Computed values

HfO2 (Pca21), Sr on Hf's site next to Sr on Hf's site, in its lowest form at each charge | DD-r2SCAN (remark: not checked against measurements) | Ω_rel at q = 0: 26.8 Å^3
wurtzite GaN (P63mc), Nb on Ga's site, in its lowest form at each charge | HSE06 (remark: not checked against measurements) | Ω_rel at q = 0: 6.8 Å^3 | slope of the defect formation energy versus biaxial strain in the (001) plane (tensile positive) for charge state 0: -183 meV/% | strain derivative of the defect formation energy under uniaxial tension along [100], charge state 0: -62 meV/%
theta-Al2O3, defect pair of an aluminum-site vacancy and aluminum-site hafnium, most stable configuration of each charge state | DD-r2SCAN (remark: not checked against measurements) | relaxation volume in charge state -1 with the Fermi level at the valence band maximum: 7.4 Å^3 | relaxation volume in charge state -1 with the Fermi level at the conduction band minimum: 0.2 Å^3
C (Fd-3m), defect pair of a substitutional nitrogen impurity and a substitutional magnesium impurity, most stable configuration of each charge state | HSE06 | relaxation volume in charge state -1 with the Fermi level at the valence band maximum: 10.0 Å^3 | relaxation volume in charge state -1 with the Fermi level at the conduction band minimum: 9.2 Å^3 | biaxial strain coefficient of the formation energy ((001) plane, tensile strain positive) in charge state -1, Fermi energy at the valence-band maximum: -518 meV/% | rate of change of the formation energy with uniaxial-stress tensile strain along [110], q = -1, Fermi energy at the valence band edge, lowest value over orientations: -259 meV/% | max. dE_f/dε over orientations (uniaxial stress ∥ [110], tensile ε > 0, q = -1, E_F = E_VBM): -253 meV/%
4H-SiC, defect pair of silicon-site vanadium and silicon-site arsenic, most stable configuration of each charge state | HSE06 (remark: not checked against measurements) | relaxation volume in charge state +1 with the Fermi level at the valence band maximum: 5.5 Å^3 | relaxation volume in charge state +1 with the Fermi level at the conduction band minimum: 5.9 Å^3 | biaxial strain coefficient of the formation energy ((001) plane, tensile strain positive) in charge state +1, Fermi energy at the valence-band maximum: -205 meV/% | rate of change of the formation energy with uniaxial-stress tensile strain along [100], q = +1, Fermi energy at the valence band edge, lowest value over orientations: -94 meV/% | max. dE_f/dε over orientations (uniaxial stress ∥ [100], tensile ε > 0, q = +1, E_F = E_VBM): -75 meV/%
alpha-quartz SiO2, defect pair of silicon-site zirconium and silicon-site aluminum, most stable configuration of each charge state | HSE06 (remark: not checked against measurements) | Ω_rel at q = 0: 26.5 Å^3
ZB GaAs, interstitial platinum, most stable configuration on the diffusion path | PBEsol (remark: the same calculation in r2SCAN missed its lab check) | Ω_rel at q = 0: 16.9 Å^3
2H-AlN, defect pair of aluminum-site silicon and aluminum-site lithium, most stable configuration of each charge state | DD-r2SCAN (remark: not checked against measurements) | relaxation volume in charge state -1 with the Fermi level at the valence band maximum: -0.5 Å^3 | relaxation volume in charge state -1 with the Fermi level at the conduction band minimum: -7.5 Å^3 | biaxial strain coefficient of the formation energy ((001) plane, tensile strain positive) in charge state -1, Fermi energy at the valence-band maximum: -118 meV/% | rate of change of the formation energy with uniaxial-stress tensile strain along [100], q = -1, Fermi energy at the valence band edge, lowest value over orientations: -55 meV/% | max. dE_f/dε over orientations (uniaxial stress ∥ [100], tensile ε > 0, q = -1, E_F = E_VBM): -34 meV/%
C-type Y2O3, defect pair of interstitial hydrogen and yttrium-site germanium, most stable configuration of each charge state | HSE06 (remark: the pair may not be bound; not checked against measurements) | relaxation volume in charge state -2 with the Fermi level at the valence band maximum: 11.0 Å^3 | relaxation volume in charge state -2 with the Fermi level at the conduction band minimum: 1.7 Å^3 | lower bound over defect orientations of the formation energy change per unit tensile biaxial strain in the (001) plane, charge -2, Fermi level at VBM: -126 meV/% | upper bound over defect orientations of the formation energy change per unit tensile biaxial strain in the (001) plane, charge -2, Fermi level at VBM: -87 meV/% | rate of change of the formation energy with uniaxial-stress tensile strain along [110], q = -2, Fermi energy at the valence band edge, lowest value over orientations: -77 meV/% | max. dE_f/dε over orientations (uniaxial stress ∥ [110], tensile ε > 0, q = -2, E_F = E_VBM): 7 meV/%